HSE predicts that N on O's site next to interstitial H in HfO2 (space group Pca21) (charge -1, spin 1/2, on the O site with 3 Hf at a mean 2.10 Å, about C1 symmetry, nucleus: Hf with 7 O at 2.06 to 2.22 Å, 3.54 Å from the atom with the most spin) (remark: hardly checked against measurements for such a metal; this charge is never the stable one; the electron may be partly the host's own; the orbital term is left out, and may be large; the isotropic part lacks core polarization) has a ¹⁷⁷Hf A-tensor eigenvalue of smallest magnitude of 28.7 MHz, an intermediate-magnitude principal value of the ¹⁷⁷Hf hyperfine tensor of 31.1 MHz and a ¹⁷⁷Hf HFC principal value A_ii (greatest in magnitude) of 31.9 MHz.